We ran PET-OMat-S (machine-learned potential) on C2 Pd1 Rb2 (space group No. 164) and found that its mean lattice thermal conductivity at 300 K is 4.532 W/(m K), its lattice thermal conductivity across the c axis at 300 K is 1.274 W/(m K), its lattice thermal conductivity along the c axis at 300 K is 11.05 W/(m K) and its mean lattice thermal conductivity at 300 K with a single isotope of each element is 4.663 W/(m K).